- cubic silicon in Fd-3m, iron replacing silicon at the Shockley partial of 90° character, Burgers vector 1/6⟨112⟩, line along ⟨110⟩, glide plane (111), core structure: glide set, with the double-period reconstruction, one defect per 15.4 Å of line: HSE06 on r2SCAN geometries (remark: the same calculation in r2SCAN missed its lab check) Eb to the dislocation (Eb > 0 attractive), EF − E_VBM = 0.09 eV 1.08 eV, Eb to the dislocation (Eb > 0 attractive), EF − E_VBM = 0.97 eV 1.00 eV
- HfCp2Cl2 adsorbed on Ru(0001), with a quarter layer of O in hcp hollows (2×2), coverage 0.99 per nm², intact: vdW-DF2 (remark: not checked against measurements) adsorption energy, negative when adsorption is favourable -1.36 eV
- gaseous MoH, name: molybdenum monohydride: ωB97X-D3(BJ) distance between the molybdenum and hydrogen atoms 1.724 angstrom
- Be_Ta substitutional defect in amorphous TaN, mean over sites: r²SCAN (remark: a learned potential made the glass) Be magmom 0.0 Bohr magnetons, nearest-neighbor distance of Be 1.65 angstrom
- amorphous SiO2 with 4.1 OH per nm², reaction O-H* + Ru(tmm)(CO)3 → O-Ru(CO)3(tmm·H)* (Ru(tmm)(CO)3 = tricarbonyl(trimethylenemethane)ruthenium), 1.45 nm² cell: ωB97M-V//r2SCAN+rVV10 (remark: not checked against measurements; one patch of a glass that a learned potential made; the reference surface relaxed to a lower form; the slab has a lower form) ΔE, separated reactants → adsorbed products -1.21 eV
- clean (010)-oriented NiSi surface (Pnma convention, b shorter than a and c), C atom (in C10H10Ru; bonded to 2 C and Ru, and to Si of the surface) of reacted RuCp2 (rearranged), coverage 0.89 per nm²: r2SCAN+rVV10 (remark: the thin slab distorts; the surface is metastable, as it has a lower form; other products may be lower) d(C–C) 1.44 angstrom, C-Ru bond distance 2.21 angstrom, adsorbate–surface C–Si bond length 1.89 angstrom, z coordinate relative to the highest non-hydrogen atom of the slab without adsorbate 1.8 angstrom
- gas-phase ion-pair formation e⁻ + AlMe2(SiMe3) → AlMe2⁺ + SiMe3⁻ + e⁻: PBE0-D3(BJ)//ωB97X-D3(BJ) (remark: not checked against measurements) thermochemical threshold at 0 K 8.30 eV
- gas-phase dissociative electron attachment e⁻ + AcOnBu → CH3CH2CH2CH2OCO + CH3⁻, parent molecule: butyl acetate: r2SCAN-D4//ωB97X-D3(BJ) (remark: not checked against measurements) thermochemical threshold at 0 K 3.82 eV
- tetragonal (P42/nmc) ZrO2 with Ca on 6.25% of the cation sites and compensating vacancies on 3.12% of the O sites, stress-free, one quasi-random Zr30Ca2O62 cell: HSE06 on r2SCAN+rVV10 geometries (remark: not checked against measurements) computed band gap (counting any defect levels) 5.61 eV
- baddeleyite-type hafnium oxide, tantalum on the hafnium site, charge +1, no free-carrier scattering, 1e20 defects/cm³, averaged over directions: PBEsol (partly with r2SCAN force constants) + T-matrix and Boltzmann transport (remark: the same calculation in r2SCAN missed its lab check on dopants that give free carriers; the defect's scattering is probably a little low; the change in the bonds probably reaches beyond the atoms calculated; the host's anharmonic force constants fit less well than usual) lattice thermal conductivity κL at 200 K 21.3 W/mK, lattice thermal conductivity κL at 400 K 9.38 W/mK, lattice thermal conductivity κL at 600 K 6.24 W/mK
- process WO2Cl(g) + e⁻ → WOCl(g) + O⁺(g) + 2e⁻: CCSD(T)//ωB97X-D3(BJ) (remark: not checked against measurements; a large triples correction) thermochemical threshold at 0 K 20.62 eV
- an adatom of O on free-standing monolayer 1T-ZrS2: HSE06 (remark: the defect holds the carrier little better than the perfect sheet does; the same atoms are lower as another defect; an unsure charge correction; a charge is only barely stable; such values missed their lab check) E(2+/1+) - E_VBM 0.10 eV, E_CBM - E(2+/1+) 1.95 eV, charge-state transition energy E(+2/+1) on the absolute vacuum scale -7.01 eV